zinc-blende indium(III) phosphide (space group F-43m, #216), H-N pair (H_i–N_P), charge 0, spin 1/2, about C3v symmetry, nucleus: In with 1 H at 2.32 Å and 3 P at 2.55 Å, with the most spin by r2SCAN on HSE06 geometries (remark: the isotropic part lacks core polarization; in a test radical the isotropic part was over 25% off the all-electron value) -> isotropic part of the ¹¹⁵In hyperfine interaction 2120 MHz, ¹¹⁵In anisotropic HF coupling A_aniso (A∥ = A_iso + 2A_aniso) 135 MHz
bixbyite In2O3 (space group Ia-3), Al on In's site next to N on O's site, charge 0, spin 1/2, on the In site with 6 O at a mean 2.18 Å, about C1 symmetry, nucleus: In with 5 O at 2.14 to 2.29 Å and 1 N at 2.22 Å, 2.22 Å from the atom with the most spin by PBEsol on HSE06 geometries (remark: the isotropic part lacks core polarization) -> isotropic part of the ¹¹⁵In hyperfine interaction -181 MHz, ¹¹⁵In anisotropic HF coupling A_aniso (A∥ = A_iso + 2A_aniso) -2.50 MHz
IGZO (space group P2/m, #10), W-Mg pair (WIn–MgZn), Ga and Zn ordered in rows, charge +1, spin 1, on the In site with 6 O at a mean 2.19 Å, about C1 symmetry, nucleus: In with 6 O at 2.15 to 2.23 Å, 3.32 Å from the atom with the most spin by DD-PBE0 on HSE06 geometries (remark: sensitive to the k-mesh; the isotropic part lacks core polarization) -> isotropic part of the ¹¹⁵In hyperfine interaction 238 MHz, ¹¹⁵In anisotropic HF coupling A_aniso (A∥ = A_iso + 2A_aniso) 2.64 MHz
monoclinic HfO2 (space group P21/c), In on Hf's site next to Sn on Hf's site, charge 0, spin 1/2, about C1 symmetry, nucleus: In with 7 O at 2.10 to 2.38 Å, part of the defect, 2.22 Å from the atom with the most spin by hybrid DFT (HSE06) (remark: a lower, rearranged state exists; the isotropic part lacks core polarization) -> isotropic part of the ¹¹⁵In hyperfine interaction -63.1 MHz, ¹¹⁵In anisotropic HF coupling A_aniso (A∥ = A_iso + 2A_aniso) -1.68 MHz